Computed values

According to r2SCAN, the (100) surface plane of orthorhombic SrPd2Al5 (Immm) (top layer SrPd2Al5, then SrPd2Al5) has an outer atoms move out from slab middle (Pd) of -0.08 Å, an outer atoms move out from slab middle (Sr) of 0.06 Å and an outer atoms move out from slab middle (Al) of -0.10 Å. At the r²SCAN+U level, the (0001) surface plane of trigonal CoSnTeO6 (P-31c) (top layer a half-occupied layer of Co, then 3 O) shows an outer atoms move out from slab middle (Co) of -0.80 Å. At the r²SCAN+rVV10 level, the (001) surface plane of orthorhombic SrGa2Se4 (Cccm) (top layer a half-occupied layer of Sr, then Se) shows an outer atoms move out from slab middle (Sr) of -0.61 Å. At the r2SCAN level, the (110) surface of TcAl6 (Cmcm) (ending in Al over 2 Al) shows an outer atoms move out from slab middle (Al) of -0.35 Å. At the r²SCAN+rVV10 level, the (0001) surface plane of hexagonal Ge2Sb2Te5 (top layer Te, then Ge) shows an outer atoms move out from slab middle (Te) of 0.03 Å. According to r2SCAN, the (001) surface plane of orthorhombic WCoB (Pnma) (top layer Co, then B) has an outer atoms move out from slab middle (Co) of -0.14 Å. At the r²SCAN+U level, the (100) surface plane of triclinic Na3CoO3 (P-1) (top layer Na, then Co) shows an outer atoms move out from slab middle (Na) of -0.06 Å. At the r2SCAN level, the (100) surface of Ga(SO4)F (P-1) (ending in half a plane of O over S, half a plane of O and O) shows an outer atoms move out from slab middle (O) of 0.06 Å. According to r²SCAN+rVV10, the (10-2) surface plane of triclinic C14H20CoCuN4O12 (P-1) (top layer a half-occupied layer of H2O2, then H) has an outer atoms move out from slab middle (H) of -0.09 Å and an outer atoms move out from slab middle (O) of -0.06 Å. According to r2SCAN, the (010) surface of CuPSe (Pnma) (ending in CuPSe over CuPSe) has an outer atoms move out from slab middle (Cu) of -0.50 Å, an outer atoms move out from slab middle (P) of -0.16 Å and an outer atoms move out from slab middle (Se) of 0.22 Å. At the r2SCAN level, the (110) surface of Ni3S4 (Fd-3m) (ending in half a plane of S over half a plane of Ni, half a plane of S and Ni2S2) shows an outer atoms move out from slab middle (S) of -0.14 Å. According to r2SCAN, the (010) surface plane of orthorhombic YHf2Sn (Cmcm) (top layer Y, then Sn) has an outer atoms move out from slab middle (Y) of -0.12 Å. According to r2SCAN, the (101) surface plane of orthorhombic HoCuS2 (Pnma) (top layer S, then Cu) has an outer atoms move out from slab middle (S) of 0.12 Å. According to r2SCAN, the (110) surface of gamma′-Ni3Al (Pm-3m) (ending in half a plane of Ni over NiAl) has an outer atoms move out from slab middle (Ni) of -0.20 Å. At the r2SCAN level, the (10-10) surface plane of trigonal FeTi3S6 (P-31c) (top layer a half-occupied layer of Fe2S4, then Ti3S4) shows an outer atoms move out from slab middle (Fe) of -0.62 Å. At the r2SCAN level, the (001) surface plane of triclinic Rb4B9S9 (P-1) (top layer Rb, then S) shows an outer atoms move out from slab middle (Rb) of -0.10 Å.